First-principles data

| Compound | Space group | Theory | Density of electronic states g(E) within roughly 0.4 eV on either side of the Fermi level [states/eV per atom] |
|---|---|---|---|
| Au6Sb3Te2Se | Cm | HSE06 | 0.332 |